{"compound": "MgMoO₄·H₂O", "space_group": "P1̄", "system": "fluorine on the oxygen site, 2i Wyckoff site with reduced coordinates (0.14, 0.63, 0.83)", "method": "HSE06", "charge-state transition level (0/+) referenced to the VBM [eV]": 3.92, "charge-state transition level (0/+) under the CBM [eV]": 1.77}
{"compound": "DyNi₂Ga₃", "space_group": "P6/mmm", "system": "Mo at infinite dilution", "method": "r²SCAN", "remark": "it replaces Ga; with a chemical potential of -0.51 eV for the replaced atom", "solution enthalpy referenced to the pure solute element [eV]": 1.00}